With HSEsol, we obtain for WGe (P2_13, No. 198) (-4.5% [111] uniaxial strain) a lowest zone-center optical phonon frequency (negative if imaginary) of 65.46 1/cm.
With r²SCAN, we obtain for NbTi3Ge2 (I4mm, No. 107) a lowest zone-center optical phonon frequency (negative if imaginary) of 117.2 1/cm.
With PET-OMat-S (machine-learned potential), we obtain for BaIr2Sb2 (I4/mmm) a lowest zone-center optical phonon frequency (negative if imaginary) of 65.01 1/cm.
Calculations on ordered HgS0.25Se0.75 (P-4m2, No. 115) with PBEsol yield a lowest zone-center optical phonon frequency (negative if imaginary) of 17.80 1/cm.
Calculations on MoAs2 (C2/m, No. 12) (+4.5% shear deformation between [001] and [010]) with PET-MAD-S 1.6 (machine-learned potential) yield a lowest zone-center optical phonon frequency (negative if imaginary) of 134.0 1/cm.
Calculations on TiCrC2 (R3m, No. 160) with SevenNet-0 (machine-learned potential) yield a lowest zone-center optical phonon frequency (negative if imaginary) of 115.4 1/cm.
Calculations on HfVNi2Ge4 (P4mm, No. 99) with PET-OMat-S (machine-learned potential) yield a lowest zone-center optical phonon frequency (negative if imaginary) of 90.55 1/cm.
With r2SCAN+rVV10, we obtain for 2H-MoTe2 (uniaxial ε_[11-20] = +1%, ε⊥ = 0) a lowest zone-center optical phonon frequency (negative if imaginary) of 22.90 1/cm.
With PBEsol, we obtain for Nb7Cr (Cmmm, No. 65) a lowest zone-center optical phonon frequency (negative if imaginary) of 107.7 1/cm.
With r²SCAN, we obtain for NaCuC2 (P4/mmm, No. 123) (+1% [100] uniaxial strain) a lowest zone-center optical phonon frequency (negative if imaginary) of 98.38 1/cm.
Calculations on GeTiO4 (Cc, No. 9) (-2% (100) biaxial strain) with HSE12 yield a lowest zone-center optical phonon frequency (negative if imaginary) of 22.45 1/cm.
Calculations on Na3ClBr2 (P-3m1, No. 164) with LDA yield a lowest zone-center optical phonon frequency (negative if imaginary) of 68.84 1/cm.